Simulation summary

According to DFT-PBE, the (110) face of ScAg2 (space group I4/mmm, tetragonal) (5.0 Å thick film) has an average nearest-neighbor distance ⟨dNN⟩ of 2.846 Å, an extent of the slab's atomic coordinates along the surface normal of 2.477 Å and a minimum atomic pair distance r_min of 2.846 Å.